Simulation summary

We ran DFT-r2SCAN on ScCo3P2 (P6/mmm) and found that its net magnetization is 0.02 Bohr magnetons per atom.

When Mg2CoV2O8 (Cmce) is calculated with PBE+U, the net magnetization is 0.23 Bohr magnetons per atom.

When Sn2FeNbO6 (P4/mmm) is calculated with DFT-PBEsol, the net magnetization is 0.31 Bohr magnetons per atom.

When Cu4GaVO8 (I-4m2) is calculated with AM05, the net magnetization is 0.19 Bohr magnetons per atom.

We ran DFT (LDA) on CdMn3S4 (P-3m1) (under 1.5 GPa) and found that its net magnetization is 0.61 Bohr magnetons per atom.

We ran PW91 on NiCoIn (P6_3/mmc) and found that its net magnetization is 0.32 Bohr magnetons per atom.

We ran LDA+U on MnSnTa2O8 (C2/m) (ferromagnetic) and found that its net magnetization is 0.42 Bohr magnetons per atom.

We ran SCAN on M'-DyTaO4 (-1% strain applied along the [010] axis) (remark: not the ground state) and found that its net magnetization is 0.83 Bohr magnetons per atom.

We ran DFT-PBE on Pb2PtMoH12 (C2/m) and found that its net magnetization is 0.14 Bohr magnetons per atom.

We ran DFT-r2SCAN on Na2VO3 (Cmc2_1) and found that its net magnetization is 0.17 Bohr magnetons per atom.

When Co2Ag2AlAs (P3m1) (+1.5% strain applied along the [0001] axis) is calculated with optB86b-vdW (remark: doubtful), the net magnetization is 0.00 Bohr magnetons per atom.

We ran DFT-PBEsol on Ti6VSiC4 (P-6m2) (+3% biaxial strain in the (10-10) plane, other dimensions held) and found that its net magnetization is 0.07 Bohr magnetons per atom.

We ran DFT-PBE on Fe5W3 (Im-3m) (at the lattice parameters of Mo5W3) and found that its net magnetization is 1.36 Bohr magnetons per atom.

In the lab, CoFe (Pm-3m) shows a saturation moment per atom of 2.5 μB (ordered CsCl type, 298 K, atomically ordered, approximate value). When CoFe (Pm-3m) is calculated with WC, the net magnetization is 2.21 Bohr magnetons per atom.

Experiment gives GdCl3 (P63/m) a saturation moment per atom of 1.75 μB. We ran DFT-PBEsol on GdCl3 (P63/m) and found that its net magnetization is 1.75 Bohr magnetons per atom.

When Mn6NaZnN2 (P4/mmm) is calculated with DFT-PBEsol, the net magnetization is 0.96 Bohr magnetons per atom.

We ran DFT-PBE on MnS2 (Fd-3m) (+1.5% axial strain along [111] at fixed cross-section) and found that its net magnetization is 0.96 Bohr magnetons per atom.

We ran PW91 on LiHoSe2 (R-3m) and found that its net magnetization is 1.00 Bohr magnetons per atom.

When Mn2AgAl (P4/mmm) (spins alternating (001) planes) is calculated with DFT-r2SCAN, the net magnetization is 0.00 Bohr magnetons per atom.

We ran WC on Cr2PI (Pmn2_1) and found that its net magnetization is 0.00 Bohr magnetons per atom.

We ran DFT-PBEsol on Mn2PAs (P-6m2) and found that its net magnetization is 1.04 Bohr magnetons per atom.

We ran DFT-PBE on Li2FeTe2 (P-4m2) (+1% equibiaxial strain in (001)) (remark: not the ground state) and found that its net magnetization is 0.80 Bohr magnetons per atom.

When LiV2O5 (Pnma) is calculated with optB88-vdW, the net magnetization is 0.12 Bohr magnetons per atom.

We ran DFT-PBEsol on Hf2TiVO8 (Cm) and found that its net magnetization is 0.08 Bohr magnetons per atom.

We ran DFT-PBE on Co2Pd3Zn8 (I-43m) and found that its net magnetization is 0.00 Bohr magnetons per atom.

We ran DFT-r2SCAN on Mn3GaN (Pm-3m) (spins alternating (111) planes) and found that its net magnetization is 0.00 Bohr magnetons per atom.

We ran DFT-PBE on Mn5Ir4Pd11B (P4/mmm) and found that its net magnetization is 0.93 Bohr magnetons per atom.

We ran DFT-PBE on WMn (Cmmm) and found that its net magnetization is 0.66 Bohr magnetons per atom.

When rock-salt MnTe (Fm-3m) is calculated with DFT-PBEsol (remark: not the ground state), the net magnetization is 2.14 Bohr magnetons per atom.

When MnCoNi2 (Pmmm) (-1.6% strain applied along the [100] axis) is calculated with DFT-PBEsol, the net magnetization is 0.00 Bohr magnetons per atom.

When CoAg (R-3m) (+2.25% strain applied along the [0001] axis) is calculated with DFT (LDA), the net magnetization is 0.80 Bohr magnetons per atom.

When HfVO4 (Pmc2_1) (+1% strain applied along the [001] axis) is calculated with DFT (LDA), the net magnetization is 0.14 Bohr magnetons per atom.